We ran DFT (LDA) on Mg₂SSe (space group P4/mmm) (under uniaxial strain of +1.5% in the [110] direction, other dimensions fixed) and found that its conduction-band effective mass is 0.31 mₑ.
We ran DFT-PBE on a nanosheet of Cl₂InSe₂Y (constrained to the YInTe₂Cl₂ lattice) and found that its conduction-band effective mass is 0.51 mₑ.
When GeSiO4 (space group C2) (at 3 GPa) is calculated with DFT (LDA), the conduction-band effective mass is 0.52 mₑ.
When KLaO₆Sn₂ (space group P4/mmm) (-3% uniaxial deformation along [001]) is calculated with DFT-PBEsol, the conduction-band effective mass is 0.22 mₑ.
When Cu₂GaInO₄ (space group P3̄m1) is calculated with DFT-PBEsol, the conduction-band effective mass is 0.46 mₑ.
When AgORb (space group P4/nmm) is calculated with DFT-r2SCAN, the conduction-band effective mass is 0.73 mₑ.
When SMoO6 (space group P4/n) is calculated with DFT-PBEsol (remark: doubtful), the conduction-band effective mass is 0.99 mₑ.
We ran GLLB-SC on Bi₂Ge₂Se₅ (space group Cm) and found that its conduction-band effective mass is 0.20 mₑ.
We ran DFT-PBE on F₄LiSc (space group R3̄m) (strained +1.5% in shear between [0001] and [11̄00]) (remark: doubtful) and found that its conduction-band effective mass is 8.26 mₑ.
We ran DFT-PBEsol on BaPbZrHfO6 (space group P4mm) (at 5 GPa) and found that its conduction-band effective mass is 0.48 mₑ.
We ran DFT-PBE on Sn3GeSi2N8 (space group Pm) and found that its conduction-band effective mass is 0.22 mₑ.
When HfTi2ZrO8 (space group Pmm2) (+1.8% shear strain between [010] and [001]) is calculated with DFT-PBEsol, the conduction-band effective mass is 0.71 mₑ.
When C₃Ge₂Pb (space group P3m1) is calculated with DFT-PBEsol, the conduction-band effective mass is 0.12 mₑ.
We ran DFT-PBE on W3MoO12 (space group P4) (remark: doubtful) and found that its conduction-band effective mass is 0.24 mₑ.
When CdPTe₃ (space group C2/m) is calculated with PBE+D3(BJ), the conduction-band effective mass is 0.34 mₑ.
We ran PBE+D3(BJ) on Cd₃Ga₂O₈Sn (space group Cm) (under biaxial strain of +2% in the (100) plane) and found that its conduction-band effective mass is 0.12 mₑ.
When SSe₃Sn₂ (space group C2) is calculated with LAK, the conduction-band effective mass is 0.26 mₑ.
When cubic HfO₂ is calculated with RPBE, the conduction-band effective mass is 0.85 mₑ.
When CdS₄Zn₃ (space group P3m1) (+1.2% uniaxial deformation along [11̄00]) is calculated with DFT-PBEsol, the conduction-band effective mass is 0.16 mₑ.
We ran DFT-PBEsol on Ga₂N₃Y (space group P3m1) and found that its conduction-band effective mass is 0.18 mₑ.
When LiInSe2 (space group P-4m2) is calculated with DFT-PBEsol, the conduction-band effective mass is 0.15 mₑ.
We ran DFT-PBE on Sc2O2S (space group I4/mmm) and found that its conduction-band effective mass is 4.62 mₑ.
We ran r²SCAN+rVV10 on Pb4Se3Te (space group P4mm) and found that its conduction-band effective mass is 0.17 mₑ.
When N₂O₃Zr₃ (space group Cmc2₁) is calculated with DFT-PBE, the conduction-band effective mass is 1.30 mₑ.